Calculated properties

According to HSE06, an AgZnInSe$_3$(010) slab (space group Cm) (4.1 Å thin film) has an E$_{vac}$ − E$_{VBM}$ of 6.08 eV.
At the HSE06 level, an Y$_2$Cu$_2$O$_5$(010) slab (space group C2/m) (5.8 Å thin film) (remark: doubtful: this k-mesh is coarse for a metal) shows an E$_{vac}$ − E$_{VBM}$ of 4.53 eV.
At the HSE06 level, the (11-20) surface of AlB3As4 (space group R3m) (8.7 Å film) (remark: doubtful: this k-mesh is coarse for a metal) shows an E$_{vac}$ − E$_{VBM}$ of 5.39 eV.
According to r2SCAN, a GaAlAsSb(11$\bar{2}$0) slab (space group R3m) (10.4 Å thin film) has an E$_{vac}$ − E$_{VBM}$ of 5.08 eV.
At the PBEsol level, the (11-20) surface of NaBeP (space group P-6m2) (9.1 Å film) shows an E$_{vac}$ − E$_{VBM}$ of 3.96 eV.
According to PBEsol+D3(BJ), a 2D sheet of SbSeCl (space group R$\bar{3}$m) (1L) (remark: doubtful) has an E$_{vac}$ − E$_{VBM}$ of 6.65 eV.
At the HSE06 level, a K$_4$NaAt$_5$(11$\bar{2}$0) slab (space group R$\bar{3}$m) (7.5 Å thin film) shows an E$_{vac}$ − E$_{VBM}$ of 5.58 eV.
According to LDA, the (001) surface of IrSbTe (space group P213) (12.8 Å film) has an E$_{vac}$ − E$_{VBM}$ of 4.98 eV.
At the PBEsol level, a (100)-oriented film of BaMgAsF (around 11 Å in thickness, indices relative to the ordered structure's axes, outermost As exchanged for P) shows an E$_{vac}$ − E$_{VBM}$ of 3.74 eV.
According to r2SCAN, a BaScAuTe$_3$(110) slab (space group P2$_1$/m) (11.5 Å thin film) has an E$_{vac}$ − E$_{VBM}$ of 4.48 eV.
At the PBEsol level, a SrSbS$_2$I(010) slab (space group P2$_1$/m) (10.5 Å thin film) shows an E$_{vac}$ − E$_{VBM}$ of 5.31 eV.
According to HSE06, a Na$_2$ZrTeO$_6$(11$\bar{2}$0) slab (space group R$\bar{3}$) (5.5 Å thin film) has an E$_{vac}$ − E$_{VBM}$ of 7.04 eV.